ScPb2SbO6 (space group P4/mmm), +2.4% biaxial strain in the (100) plane / r²SCAN / CBM effective mass 0.31 m_e
rutile TiO₂ (space group P4₂/mnm), +1.5% biaxial strain in (001), no Poisson relaxation / PBE / lowest Γ-point phonon frequency excluding acoustic modes (imaginary reported as negative) -156.1 1/cm
monoclinic SnIn₃Ag₃Sb (space group Pm) / LDA / volume per atom 22.6 Å³/atom
GaSBr, nanosheet, biaxial in-plane strain ε = +0.5% / PET-MAD-S 1.6 (machine-learned potential) / strain energy 0.424 meV atom⁻¹ / mean normal membrane stress (tension positive) 0.461 N/m
trigonal MgGeNP (space group P3m1), +2% [112̄0] uniaxial strain, lateral dimensions fixed / optB88-vdW / hole conductivity effective mass (directional harmonic mean) 0.326 m_e
rhombohedral GeSnN₂ (space group R3̄m) / r2SCAN+rVV10 / volume per atom 12.8 Å³/atom
monoclinic ZrHf₂SiO₈ (space group P2) / PBE / mean Si-site bond distance (CN = 6) 1.848 Å
Y3TaO7 (space group Cmcm), +2% biaxial strain in the (001) plane / mBJ / calculated band gap 4.62 eV